hexagonal MoZrN2 (11-20) surface (P-6m2, hexagonal), t_film = 7.5 Å by GGA-PBE -> vacuum work function 3.70 eV